First-principles data

[MACE-MPA-0 (machine-learned potential)] rhombohedral Mg₂LaTaO₆ (space group R3): heat of formation = -3.12 eV/atom
[r²SCAN] orthorhombic KAgO₂ (space group Cmcm): heat of formation = -0.82 eV/atom
[SCAN] Mn3AuN (space group P-4m2): heat of formation = -0.58 eV/atom
[GGA-PBEsol] TiMnFeGa (space group P-43m): heat of formation = -0.36 eV/atom
[GGA-PBEsol] tetragonal Ni₃ZnAl₂ (space group P4/mmm): heat of formation = -0.54 eV/atom
[GGA-PBEsol] monoclinic Ti₅Te₆Se₂ (space group C2/m): heat of formation = -0.86 eV/atom
[r²SCAN] rhombohedral In₄Al₃N₄Sb₃ (space group R3m): heat of formation = -0.09 eV/atom
[SevenNet-l3i5 (machine-learned potential)] rhombohedral La₅P₄Sb (space group R3̄m): heat of formation = -1.54 eV/atom